compound, case, method, remark, "work of separation on the Ru side of the interface, with the Ru interfacial layer left behind [J m⁻²]"
coincidence interface of Ru(0001) with Al-terminated α-Al2O3(0001), "3:1 lattice match, 30° rotation, strains of -1.6% and -1.6% in Al2O3", GGA-PBEsol, not checked against measurements; an idealized interface; its electronic or magnetic state is unsure, 6.54